HISS predicts that RhNi2Zn3 (P4/mmm, tetragonal) has a calculated energy gap of 0.00 eV.
r2SCAN gives PdNi2Sn4 (R-3m) (at 8 GPa) (remark: without LO-TO splitting) a highest-frequency Γ mode without LO–TO splitting of 244 1/cm.
r2SCAN predicts that Al7P3As2Sb2 (R3m, rhombohedral) has a density ρ of 3.396 g/cm3, a mean nearest-neighbour distance of 2.445 Å, a cell length a of 4.050 Å, a lattice parameter c of 69.71 Å and an average distance from the Al site to its 4 nearest neighbors of 2.486 Å.
GW (G0W0@PBEsol) gives TlCdBiCl6 (P312, trigonal) a calculated energy gap of 5.17 eV.
PET-OMAD-S (machine-learned potential) gives BaCu4As2 (Cmmm, orthorhombic) (under 20 GPa) a lowest zone-center optical phonon frequency (negative if imaginary) of 45.84 1/cm.
AM05 gives Rh7Ga (Fm-3m, cubic) an electronic density of states near the Fermi level (within about 0.2 eV) of 1.017 states/eV per atom.
HSE12s gives Ir3InAl2 (P4/mmm) (on the lattice of Ni3InAl2) an electronic density of states near the Fermi level (within about 0.2 eV) of 0.154 states/eV per atom.
r²SCAN+rVV10 gives Fe2PdPtNi4B4 (Amm2, orthorhombic) (remark: doubtful: it includes the strain energy of another functional's geometry) a formation enthalpy of -0.15 eV atom⁻¹.
PBEsol predicts that barium orthostannate (P21/m, monoclinic) has a formation enthalpy of -2.26 eV atom⁻¹.
DD-RSH-CAM gives beta-cristobalite silica (I-42d, tetragonal) a calculated energy gap of 11.10 eV. Experimentally, SiO2 (phase not stated) has a band gap of 9.0 eV (indirect).
LDA predicts that IrPtAl2 (Pmmm, orthorhombic) has a formation enthalpy of -0.96 eV atom⁻¹.
mBJ gives BeZn5O6 (P31m, trigonal) an effective mass of electrons of 0.37 m₀.
r²SCAN+SOC gives TiVB4 (P6/mmm) an average volume per atom of 8.1 Å3/atom.
PBEsol predicts that RuPt (P4/nmm, tetragonal) has a Θ_D (elastic) of 409.1 K.
HISS+SOC gives Rb2TlI3 (Immm, orthorhombic) ((001) plane strained biaxially by +1.5%, remaining dimensions unchanged) (remark: without LO-TO splitting) a highest-frequency Γ mode without LO–TO splitting of 76 1/cm.
optPBE-vdW predicts that lead(IV) sulfide (Fd-3m, cubic) has an average volume per atom of 27.3 Å3/atom.